bare Co(0001), surface Co atom (bonded to 9 Co, and to Al of the adsorbate; level with the adsorbate-free surface's top heavy atom) beside intact adsorbed AlMe2Cl, coverage 1.19 per nm² by PBEsol ΔSCF on r²SCAN+rVV10 geometries (remark: its lab check passed, but had no case like this; partly dissociated, with a bond stretched by over 18%; its calibration, in a metal, may not carry over; at best metastable, as a reacted form is lower; about the mean of a spin-split line) => BE(Co 2p3/2) relative to the Fermi edge with single-line experimental calibration 778.21 eV